DFT results

DFT (PBEsol) predicts that Si substituting for Al in Bi2FeAlO6 (R3) (1 in 4) has a cell parameter a of 5.476 Å, a cell length c of 13.47 Å, an average distance from the dopant site to its 6 nearest neighbors of 1.819 Å and a relative change in volume per atom of -0.565 %.
r2SCAN meta-GGA gives a neutral C-on-Si antisite (site 7 of 7) in CSi7 (P1) (under -0.75% of biaxial strain in the (001) plane (on the ordered crystal's own axes), 32-atom cell) a DOS within ~0.4 eV of E_F of 0.061 states/eV per atom.